Simulation summary

- Be3Cd5S7Te (Cm): MACE-MPA-0 (machine-learned potential) E_f -0.66 eV atom⁻¹
- Ti3La4O12 (R-3), (0001) biaxial strain, ε = +0.8%: DFT-r2SCAN ε_⊥ (normal to the (0001) plane) -0.617 %
- Mg3Y2O6 (R3m): DFT-r2SCAN (remark: doubtful) m_h* (harmonic average over directions) 4.132 m₀
- Al3BAs4 (Cm): DFT-r2SCAN G_H 53.68 GPa, Young's modulus (Voigt–Reuss–Hill average) 132.9 GPa, Poisson's ratio (Hill) 0.238, calculated Vickers hardness (empirical relation) 8.106 GPa, aggregate compressional wave velocity V_P 6.271 km s⁻¹
- Zr2S3Se (Fmm2), under an applied pressure of 8 GPa: rVV10 unit-cell edge length a 6.104 Å, lattice parameter b 9.030 Å, lattice parameter c 7.908 Å, mass density 5.450 g/cm3, ⟨d_NN⟩ 2.528 Å, minimum first-shell coordination distance d_min of Se 2.378 Å
- AlCo2Zr (P4/mmm), P4/mmm site ordering, fraction of unlike pairs = 67%: MACE-MPA-0 (machine-learned potential) energy relative to the Fm-3m ordering 93.89 meV atom⁻¹
- In2BiLaO6 (P-6m2): DFT-PBEsol m_h* (harmonic average over directions) 1.943 m₀
- CsBiSSe (R3m), +1.6% biaxial strain in the (0001) plane, other dimensions held: DFT-r2SCAN electron effective mass 0.23 m₀